crystal, symmetry, system, functional, remark, result
gaseous WF3(OH), -, name: trifluoro(hydroxo)tungsten, binary-encounter-Bethe (BEB) theory on Hartree-Fock orbitals with an ωB97M-V threshold, not checked against measurements; Hartree-Fock's electronic state may differ from DFT's, Maxwellian electron-impact ionization rate coefficient at Te = 2 eV 1.6e-16 m³/s; Maxwellian electron-impact ionization rate coefficient at Te = 3 eV 1.2e-15 m³/s; Maxwellian electron-impact ionization rate coefficient at Te = 5 eV 7.3e-15 m³/s; Maxwellian electron-impact ionization rate coefficient at Te = 10 eV 4.3e-14 m³/s
ordered Hf₀.₅Zr₀.₅O₂, "Pc, no. 7", "Al replacing Hf, polar orthorhombic phase, Hf and Zr in alternate (001) planes, charge 0, spin 1/2, about C1 symmetry, nucleus: O with 1 Al at 1.97 Å, 1 Hf at 2.04 Å and 1 Zr at 2.17 Å, 2.46 Å from the atom with the most spin", HSE06 hybrid DFT, "a lower, rearranged state exists", ¹⁷O A-tensor eigenvalue of smallest magnitude -3.09 MHz; oxygen-17 hyperfine interaction tensor eigenvalue with the middle absolute value -3.52 MHz; ¹⁷O A-tensor eigenvalue of largest magnitude -56.8 MHz; core contribution to the ¹⁷O Fermi contact term 14.9 MHz
gas-phase dissociative electron attachment e⁻ + SiF3(OSiMe3) → SiF3⁻ + OSiMe3, -, -, r2SCAN-D4//ωB97X-D3(BJ), not checked against measurements, 0 K thermochemical threshold energy 3.80 eV
antipolar o-Hf₀.₅Zr₀.₅O₂ (Pbca) with Ti substituted at 12.5% of the cation sites, -, "σ = 0, single SQS configuration, Hf₁₄Zr₁₄Ti₄O₆₄", DFT-LDA, not checked against measurements, total energy relative to the ferroelectric orthorhombic phase (Pca21) -12.6 meV per formula unit
"In-Ga-Zn oxide (amorphous, 5:1:6 metal atomic ratio)", -, "O atom (bonded to 1 In and 3 Zn; 3.27 Å from the defect) at interstitial H (charge +1; as a hydroxyl; nearest metals Zn at 2.4 Å, Zn at 2.4 Å, In at 2.5 Å, Zn at 2.8 Å and In at 2.9 Å)", HSE06 on r2SCAN geometries, such values missed their lab check; a learned potential made the glass, ¹⁷O quadrupolar coupling constant C_Q -2.91 MHz
"(La + W)-doped rutile TiO₂ (8-f.u. cell, Ti sites substituted with 2 La and 1 W)", -, "lowest-energy configuration found, relaxed to zero stress, space group P1, ideal rutile axes with a ≤ b, single domain at 0 K and constant strain", r2SCAN+rVV10 with PBEsol's Born charges and ε∞, this method missed its lab check; the rutile cell is partly reconstructed; undoped rutile TiO2 comes out much too soft, effective dielectric constant along the b axis over a ±1 MV/cm field range 30.4; induced dipole moment per unit volume along b at 1 MV/cm (dielectrically stiffer sense) 2.60 μC/cm²; energy stored per unit volume in a 1 MV/cm field along the stiffer of the ±b directions 1.29 J/cm³; P(1 MV/cm) − P(0) along the softer sense of b 2.60 μC/cm²; charged energy density for a b-axis field of 1 MV/cm with the dielectrically softer polarity 1.30 J/cm³
CoSi₂, "Fm3̄m, no. 225", "C at an interstitial site, forcing a single Co atom off its regular site", r2SCAN + defect scattering theory, "not checked against measurements; less reliable, as a host atom has left its site", specific residual resistivity (dilute limit) 14.9 μΩ cm per at.%
splitting of a free GeH₂I molecule into neutral GeH₂ and I fragments, -, -, CCSD(T)//ωB97X-D3(BJ), not checked against measurements, 0 K bond dissociation energy 1.75 eV
"OH-terminated α-cristobalite SiO₂(101), 4.9 single SiOH/nm²", -, "reaction O-VOCl2* + H2O → O-VOCl(OH)* + HCl (co-reactant's ligand exchange; following O-H* + VOCl3 → O-VOCl2* + HCl; the grafted V is bonded to one O of the surface), slab model with a 1.63 nm² lateral cell", r2SCAN+rVV10, this method missed its lab check on barriers, forward reaction barrier from the adsorbed state 0.68 eV; transition state energy with respect to the isolated reactants -0.03 eV; reverse activation barrier measured from the adsorbed final state 0.27 eV; overall energy barrier including desorption (largest rise from any state to a later one) 0.91 eV
gaseous AlCpCl, -, name: chloro(cyclopentadienyl)aluminium, binary-encounter-Bethe (BEB) theory on Hartree-Fock orbitals with an ωB97M-V threshold, not checked against measurements, maximum total electron ionization cross section σ_max 16.7 Å²; electron impact energy at maximum σ_ion 68 eV
SiO₂ (amorphous) on Ga₂O₃(2̄01) (β phase), -, model's 20 O atoms bonded to four Ga in the β-Ga2O3 in a stack, PBEsol on HSE06 geometries, atoms' shifts narrowly missed their lab check; one small model of the interface, mean initial-state O 1s binding-energy shift (relative to the mean line inside the β-Ga2O3) 0.25 eV; lowest initial-state O 1s binding-energy shift (relative to the mean line inside the β-Ga2O3) -0.32 eV; highest initial-state O 1s binding-energy shift (relative to the mean line inside the β-Ga2O3) 0.69 eV
"1T-PtS₂ monolayer, free-standing, with adjacent upper-face and lower-face S vacancies at minimum separation and one Ga atom", -, -, rev-vdW-DF2 on r2SCAN+rVV10 geometries, the same calculation in r2SCAN+rVV10 missed its lab check; the empty opening is metastable, "E_ads at the most favorable site, referenced to the isolated atom, positive for binding 3.07 eV; saddle-point energy for passing through, measured from the free-atom limit -1.82 eV; energy at the global minimum site vs. adatom on the pristine sheet -1.29 eV; energy difference between the penetration transition state and an adatom on the pristine sheet, positive if the transition state is higher -0.04 eV"